DFT results

transition-state theory on r²SCAN+rVV10 predicts that the reaction Zn-O + H2 → Zn-H + H-O of one molecule with one Zn-O bond in non-crystalline Zn2SiO4 (a single bond of length 3.36 Å selected for low TS energy, target Zn bound to 3 O, departing O bound to 1 Si plus 2 Zn at 65°, 113° and 139° from the bond) (remark: not checked against measurements; a learned potential made the glass; other bonds change too; the search is unsure in glasses with a metal; reducing the cations instead may be far more favourable; the attacked bond doesn't fully break; a higher saddle may lie on the way; counted from a lower form of the glass; no tunnelling or back reaction) has a lg r at 400 °C (reaction frequency r per bond in s⁻¹, gas uptake equilibrated at 1 bar) of 6.1 and a lg r at 900 °C (reaction frequency r per bond in s⁻¹, gas uptake equilibrated at 1 bar) of 6.2.
rev-vdW-DF2 predicts that SiH4 adsorbed on Si-terminated tetragonal MoSi2(112) precovered with 2.4 (CH3)3CN per nm² (1.65 nm² cell) (remark: this method missed its lab check on clean surfaces; the clean surface's cell may differ in width) has an adsorption energy penalty vs. the clean surface (positive = weaker binding) of -0.04 eV.